{"formula": "PbZn4SeTe4", "sg": "I4/mmm", "xc": "LDA", "remark": "doubtful: it includes the strain energy of another functional's geometry", "formation energy [eV/atom]": -0.17}